Within r²SCAN+rVV10, a surface Cu atom (bonded to 8 Cu, and to Si of the adsorbate; level with the adsorbate-free surface's top heavy atom; one of 2 alike) beside reacted Si2Cl6 (split into Cl5Si2 (on Cu) and Cl (on Cu)) on bare Cu(100) (coverage 0.99 per nm²) (remark: other products may be lower) is found to have a shortest bond length Cu-Cu of 2.45 Å, a longest bond length Cu-Cu of 2.57 Å and a bond length Cu-Si (to the adsorbate) of 2.40 Å.